1. Mg3MoN3 (Cmcm, orthorhombic): DFT (r2SCAN) CBM effective mass 0.11 m₀